DFT results

GaP(001) 2×2 surface under H coverage, reaction Ga(C2H5)3(g) + H* → Ga(C2H5)2* + C2H6(g) (exchange with a surface group; the molecule's C atom bonds to the surface group's H atom, and the rest of the molecule stays on the surface) at a surface P atom, every dimer bearing a single H, lateral cell area of 1.18 nm² by RPBE//r²SCAN+rVV10 (remark: not checked against measurements) => ΔE_ads before reaction (negative if bound) 0.28 eV, E(separated products) − E(separated reactants) -0.96 eV, energy of the adsorbed products relative to the separated reactants, before desorption -0.29 eV
F/NH-terminated a-Si3N4 (4.3 F/nm², 4.3 NH/nm²), etch step (*N)2SiF2 + ClF3(g) → (*N)SiF3 + *N(ClF2) (ClF3 breaking the Si-N back bond; once the site has reacted with 1 HF), Si site with initial bond lengths Si-F 1.58, 1.58 Å and Si-N 1.72, 1.74 Å, breaking the 1.72 Å bond, 1.16 nm² cell by RPBE//r²SCAN+rVV10 (remark: not checked against measurements; one patch of a glass that a learned potential made; one site of one small amorphous model; the surface is metastable, as it has a lower form) => energy of adsorption before reaction (negative = favourable) 0.06 eV, reaction energy at the most favourable site found (product relative to separated reactants) -1.49 eV
(101) surface of α-cristobalite SiO2 with 4.9 Q³ silanols per nm², reaction Si-O-H* + SiCl4 → Si-O-SiCl3* + HCl (next cycle's ligand exchange; following O-H* + SiCl4 → O-SiCl3* + HCl and then O-SiCl3* + H2O → O-SiCl2(OH)* + HCl and then O-SiCl2(OH)* + H2O → O-SiCl(OH)2* + HCl and then O-SiCl(OH)2* + H2O → O-Si(OH)3* + HCl; the grafted Si is bonded to one O of the surface), cell area 1.63 nm² by RPBE//r²SCAN+rVV10 (remark: not checked against measurements) => pre-reaction adsorption energy (negative = energetically favorable) 0.28 eV, net energy change from isolated reactants to isolated products 0.13 eV, ΔE_rxn (separated reactants → separated products, best site found) 0.06 eV, reaction energy ΔE_r before product desorption, referenced to the separated reactants 0.12 eV, ΔE_des (gaseous product) 0.00 eV
bare α-Al2O3(0001), reaction SiH2(NHtBu)2 → SiH2(NHtBu)* + NHtBu* (dissociative adsorption), cell area 1.37 nm² by RPBE//r²SCAN+rVV10 (remark: not checked against measurements; includes a rearrangement of the surface; that state lies past the path's highest saddle) => pre-reaction adsorption energy (negative = energetically favorable) -1.27 eV